{"compound": "C2H4 adsorbed on GaN(0001), with OH on three in four of the top Ga atoms and H2O on the rest", "system": "coverage 0.95 per nm², intact", "method": "r2SCAN+rVV10", "remark": "the slab has an unscreened polarization field; the surface is metastable, as it has a lower form", "surface distortion energy [eV]": 0.03, "deformation energy of the adsorbate [eV]": 0.00, "interaction energy (E_int) of the distorted fragments, adsorbate and surface [eV]": -0.32, "non-local dispersion part of the adsorption energy [eV]": -0.14, "ΔE_ZPE on adsorption [eV]": 0.03, "top harmonic vibrational wavenumber of the adsorbate [cm^-1]": 3225}